First-principles data

HfTi2Nb4 (R-3m), (10-17) surface / r2SCAN / work function Φ 4.38 eV